Compound, Symmetry, System, Theory, Remark, Result
NbMo3N4, P2/m, -1.5% uniaxial strain along [001], r2SCAN, -, volume 10 Å³ per atom
LiCd5O3F5, R3m, -1% biaxial strain in the (0001) plane, PBE+D3(BJ), -, theoretical direct band gap 0.867 eV
ScAl3O6, Cm, -, PW91, -, ΔHf -3.2 eV atom⁻¹
MgLu2Ga, Fm-3m, -, PBEsol, -, density of states within about 0.2 eV of the Fermi energy 0.587 states/eV per atom; mean Fermi velocity ⟨vF⟩ 4.004 10⁵ m/s; Hill-averaged shear modulus GH 34.36 GPa; aggregate Young's modulus Y (VRH) 87.06 GPa; C11 79.69 GPa; C12 53.56 GPa
ordered Sn0.5Ge0.5Si2N4, Pm, -3% biaxial strain in the (001) plane, PBE, -, conduction-band effective mass 0.48 m0
ordered GeS0.25Se0.5Te0.25, Pm, -, HSE06, -, theoretical direct band gap 1.189 eV
ZrWO5, I4mm, at 1.5 GPa, PBEsol, -, volume change -1.157 %
Mg3PAs, Pmm2, -, LDA, doubtful: it includes the strain energy of another functional's geometry, ΔHf -0.6 eV atom⁻¹
Ti3C2, R3m, +2% biaxial strain in the (0001) plane, PBE, -, theoretical bandgap 0.0 eV
SnSi3Ge4, Amm2, +2.4% biaxial strain in the (001) plane, r2SCAN, -, elastic strain energy 10.83 meV atom⁻¹; average in-plane stress (tensile positive) 3.132 GPa
GdPt4Ge12, Im-3, -, PBE+U, -, lattice constant a 8.724 angstrom
La3BiAl2O9, P4/mmm, -, RPBE, -, theoretical bandgap 0.0 eV